DFT results

When CaCu2ZrS4 [Pc] is calculated with PBEsol, the calculated band gap is 0.81 eV.

When Ga$_4$TeSe$_3$ [No. 156] (+1% strain along the [0001] axis, no transverse cell relaxation) is calculated with HSE06@PBE, the calculated band gap is 1.16 eV.